r²SCAN predicts that a Zn atom (bonded to 4 O; 3.94 Å from the defect) at an O vacancy holding one H (charge -1; as H on metal; the missing O was bonded to 1 In, 2 Ga and 1 Zn; nearest metals Zn at 1.6 Å, In at 2.0 Å, Ga at 2.3 Å, In at 3.2 Å and Ga at 3.4 Å) in low-density a-InGaZnO4 model with ρ = 5.24 g·cm⁻³ (remark: not checked against measurements; a learned potential made the glass; it may ionize in a larger cell; metals trap two of the electrons, and in HSE06 such forms are almost never as stable as charge +1; without the cell's charged background, about 0.2 eV higher per unit of positive charge; with the core hole its sign may differ) has an initial-state ΔBE(Zn 1s) vs. the Zn mean in the defect-free film of 0.02 eV and an initial-state Zn 1s core-level shift (CLS) from the same atom's binding energy in the pristine structure of 0.19 eV.
r²SCAN gives a Zn atom (bonded to 4 O; 3.85 Å from the defect) at an O vacancy (charge 0; the missing O was bonded to 2 Ga and 2 Zn; nearest metals Ga at 1.4 Å, Ga at 1.6 Å, Zn at 2.1 Å, Zn at 2.5 Å and Zn at 3.3 Å) in amorphous phase of In-Ga-Zn-O with 1:3:6 cation stoichiometry (remark: not checked against measurements; a learned potential made the glass; with the core hole its sign may differ) an initial-state ΔBE(Zn 1s) vs. the Zn mean in the defect-free film of -0.05 eV and an initial-state Zn 1s core-level shift (CLS) from the same atom's binding energy in the pristine structure of 0.02 eV.
r²SCAN gives a Zn atom (bonded to 4 O; to 5 O without the defect; 2.61 Å from the defect) at an O vacancy holding one H (charge +1; as H on metal; the missing O was bonded to 1 In, 1 Ga and 1 Zn; nearest metals Ga at 1.8 Å, In at 2.3 Å, Zn at 2.6 Å, Ga at 3.3 Å and Zn at 3.5 Å) in amorphous In-Ga-Zn oxide (In:Ga:Zn = 2:1:1) (remark: not checked against measurements; a learned potential made the glass; without the cell's charged background, about 0.2 eV higher per unit of positive charge; with the core hole its sign may differ) an initial-state ΔBE(Zn 1s) vs. the Zn mean in the defect-free film of 0.14 eV and an initial-state Zn 1s core-level shift (CLS) from the same atom's binding energy in the pristine structure of 0.42 eV.
r²SCAN predicts that a Zn atom (bonded to 4 O; 2.45 Å from the defect) at interstitial H (charge +1; as a hydroxyl; nearest metals Zn at 2.4 Å, In at 2.6 Å, Ga at 2.7 Å, In at 3.1 Å and In at 3.1 Å) in amorphous phase of In-Ga-Zn-O with 3:1:1 cation stoichiometry (remark: not checked against measurements; a learned potential made the glass; without the cell's charged background, about 0.2 eV higher per unit of positive charge; with the core hole its sign may differ) has an initial-state ΔBE(Zn 1s) vs. the Zn mean in the defect-free film of 0.08 eV and an initial-state Zn 1s core-level shift (CLS) from the same atom's binding energy in the pristine structure of 0.03 eV.
r²SCAN predicts that a Zn atom (bonded to 4 O; 2.76 Å from the defect) at interstitial H (charge -1; as H on metal; nearest metals In at 2.0 Å, In at 2.0 Å, Zn at 2.8 Å, In at 2.9 Å and In at 3.8 Å) in non-crystalline In-Zn oxide of metal composition In:Zn = 1:1 (remark: not checked against measurements; a learned potential made the glass; usually not the lowest form at this charge; without the cell's charged background, about 0.2 eV higher per unit of positive charge; with the core hole its sign may differ) has an initial-state ΔBE(Zn 1s) vs. the Zn mean in the defect-free film of 0.19 eV and an initial-state Zn 1s core-level shift (CLS) from the same atom's binding energy in the pristine structure of -0.08 eV.
r²SCAN gives a Zn atom (neighbours O at 1.93, 1.94, 1.94 and 2.33 Å; nearest metal Ga at 2.82 Å; 2.37 Å from the defect) at an O vacancy (charge +2; the missing O was bonded to 2 Ga and 1 Zn; nearest metals Ga at 2.1 Å, Zn at 2.4 Å, Zn at 3.1 Å, Ga at 3.2 Å and Zn at 3.5 Å) in amorphous phase of In-Ga-Zn-O with 1:1:2 cation stoichiometry (remark: not checked against measurements; a learned potential made the glass; without the cell's charged background, about 0.2 eV higher per unit of positive charge; with the core hole its sign may differ) an initial-state ΔBE(Zn 1s) vs. the Zn mean in the defect-free film of 0.68 eV and an initial-state Zn 1s core-level shift (CLS) from the same atom's binding energy in the pristine structure of 0.76 eV.
r²SCAN gives a Zn atom (bonded to 4 O; 3.49 Å from the defect) at an O vacancy holding one H (charge -1; as H on metal; the missing O was bonded to 1 In, 1 Ga and 1 Zn; nearest metals Ga at 2.0 Å, In at 2.1 Å, Zn at 2.4 Å, In at 3.2 Å and Zn at 3.5 Å) in amorphous phase of In-Ga-Zn-O with 1:1:4 cation stoichiometry (remark: not checked against measurements; a learned potential made the glass; it may ionize in a larger cell; metals trap two of the electrons, and in HSE06 such forms are almost never as stable as charge +1; without the cell's charged background, about 0.2 eV higher per unit of positive charge; with the core hole its sign may differ) an initial-state ΔBE(Zn 1s) vs. the Zn mean in the defect-free film of 0.64 eV and an initial-state Zn 1s core-level shift (CLS) from the same atom's binding energy in the pristine structure of 0.27 eV.
r²SCAN gives a Zn atom (bonded to 4 O; 3.55 Å from the defect) at an O vacancy (charge +2; the missing O was bonded to 1 Ga and 3 Zn; nearest metals Ga at 2.1 Å, Zn at 2.2 Å, Zn at 2.2 Å, Zn at 2.2 Å and Ga at 3.0 Å) in non-crystalline Ga-Zn oxide of metal composition Ga:Zn = 1:1 (remark: not checked against measurements; a learned potential made the glass; includes a lasting rearrangement of the glass; without the cell's charged background, about 0.2 eV higher per unit of positive charge; with the core hole its sign may differ) an initial-state ΔBE(Zn 1s) vs. the Zn mean in the defect-free film of 0.34 eV and an initial-state Zn 1s core-level shift (CLS) from the same atom's binding energy in the pristine structure of -0.08 eV.
r²SCAN gives a Zn atom (bonded to 4 O; 3.90 Å from the defect) at an O vacancy holding two H (charge +2; as one H on metal and a hydroxyl; the missing O was bonded to 3 In and 1 Zn; nearest metals In at 2.0 Å, In at 2.5 Å, In at 2.6 Å, Zn at 2.6 Å and In at 3.6 Å) in amorphous phase of In-Ga-Zn-O with 5:1:3 cation stoichiometry (remark: not checked against measurements; a learned potential made the glass; without the cell's charged background, about 0.2 eV higher per unit of positive charge; with the core hole its sign may differ) an initial-state ΔBE(Zn 1s) vs. the Zn mean in the defect-free film of 0.14 eV and an initial-state Zn 1s core-level shift (CLS) from the same atom's binding energy in the pristine structure of 0.06 eV.
r²SCAN gives a Zn atom (neighbours O at 1.97, 2.02 and 2.06 Å; H at 1.62 Å; nearest metal Zn at 2.69 Å; 1.62 Å from the defect) at interstitial H (charge -1; as H on metal; nearest metals Zn at 1.6 Å, Zn at 1.7 Å, Zn at 3.2 Å, Zn at 3.2 Å and Zn at 3.2 Å) in non-crystalline Ga-Zn oxide of metal composition Ga:Zn = 1:5 (remark: not checked against measurements; a learned potential made the glass; usually not the lowest form at this charge; without the cell's charged background, about 0.2 eV higher per unit of positive charge; with the core hole its sign may differ) an initial-state ΔBE(Zn 1s) vs. the Zn mean in the defect-free film of 0.57 eV and an initial-state Zn 1s core-level shift (CLS) from the same atom's binding energy in the pristine structure of -0.02 eV.
r²SCAN predicts that a Zn atom (bonded to 4 O; 3.57 Å from the defect) at an O vacancy (charge 0; the missing O was bonded to 2 In and 2 Zn; nearest metals Zn at 1.8 Å, In at 1.9 Å, Zn at 2.2 Å, In at 2.5 Å and In at 2.9 Å) in amorphous phase of In-Ga-Zn-O with 2:1:2 cation stoichiometry (remark: not checked against measurements; a learned potential made the glass; it may ionize in a larger cell; with the core hole its sign may differ) has an initial-state ΔBE(Zn 1s) vs. the Zn mean in the defect-free film of 0.61 eV and an initial-state Zn 1s core-level shift (CLS) from the same atom's binding energy in the pristine structure of 0.15 eV.
r²SCAN predicts that a Zn atom (neighbours O at 1.93, 2.00, 2.03 and 2.08 Å; nearest metal Zn at 2.78 Å; 2.78 Å from the defect) at interstitial H (charge +1; as a hydroxyl; nearest metals Zn at 2.3 Å, In at 2.5 Å, Zn at 2.7 Å, Zn at 2.7 Å and Zn at 2.8 Å) in amorphous In-Zn oxide (In:Zn = 1:3) (remark: not checked against measurements; a learned potential made the glass; includes a lasting rearrangement of the glass; without the cell's charged background, about 0.2 eV higher per unit of positive charge; with the core hole its sign may differ) has an initial-state ΔBE(Zn 1s) vs. the Zn mean in the defect-free film of -0.06 eV and an initial-state Zn 1s core-level shift (CLS) from the same atom's binding energy in the pristine structure of -0.29 eV.
r²SCAN gives a Zn atom (bonded to 4 O; 2.70 Å from the defect) at interstitial H (charge -1; as a hydroxyl; nearest metals Ga at 2.4 Å, Zn at 2.5 Å, Zn at 2.5 Å, In at 2.5 Å and Zn at 2.6 Å) in amorphous phase of In-Ga-Zn-O with 2:1:3 cation stoichiometry (remark: not checked against measurements; a learned potential made the glass; it may ionize in a larger cell; metals trap two of the electrons, and in HSE06 such forms are almost never as stable as charge +1; includes a lasting rearrangement of the glass; without the cell's charged background, about 0.2 eV higher per unit of positive charge; with the core hole its sign may differ) an initial-state ΔBE(Zn 1s) vs. the Zn mean in the defect-free film of 0.02 eV and an initial-state Zn 1s core-level shift (CLS) from the same atom's binding energy in the pristine structure of -0.03 eV.
r²SCAN gives a Zn atom (bonded to 4 O; 3.35 Å from the defect) at an O vacancy (charge +2; the missing O was bonded to 1 In and 2 Ga; nearest metals Ga at 2.2 Å, In at 2.6 Å, Ga at 3.0 Å, Zn at 3.4 Å and In at 3.5 Å) in amorphous phase of In-Ga-Zn-O with 1:3:2 cation stoichiometry (remark: not checked against measurements; a learned potential made the glass; includes a lasting rearrangement of the glass; without the cell's charged background, about 0.2 eV higher per unit of positive charge; with the core hole its sign may differ) an initial-state ΔBE(Zn 1s) vs. the Zn mean in the defect-free film of 0.63 eV and an initial-state Zn 1s core-level shift (CLS) from the same atom's binding energy in the pristine structure of 0.12 eV.
r²SCAN gives a Zn atom (bonded to 3 O; to 4 O without the defect; 1.84 Å from the defect) at an O vacancy (charge 0; the missing O was bonded to 3 In and 1 Zn; nearest metals In at 1.5 Å, Zn at 1.8 Å, In at 2.3 Å, In at 2.9 Å and Zn at 3.3 Å) in amorphous phase of In-Ga-Zn-O with 5:1:6 cation stoichiometry (remark: not checked against measurements; a learned potential made the glass; with the core hole its sign may differ) an initial-state ΔBE(Zn 1s) vs. the Zn mean in the defect-free film of 0.83 eV and an initial-state Zn 1s core-level shift (CLS) from the same atom's binding energy in the pristine structure of 0.82 eV.
r²SCAN predicts that a Zn atom (bonded to 5 O; to 4 O without the defect; 3.06 Å from the defect) at interstitial H (charge -1; as H on metal; nearest metals Ga at 1.6 Å, In at 1.9 Å, Ga at 2.7 Å, Zn at 3.1 Å and Ga at 3.2 Å) in amorphous phase of In-Ga-Zn-O with 2:2:1 cation stoichiometry (remark: not checked against measurements; a learned potential made the glass; usually not the lowest form at this charge; without the cell's charged background, about 0.2 eV higher per unit of positive charge; with the core hole its sign may differ) has an initial-state ΔBE(Zn 1s) vs. the Zn mean in the defect-free film of -0.26 eV and an initial-state Zn 1s core-level shift (CLS) from the same atom's binding energy in the pristine structure of -0.07 eV.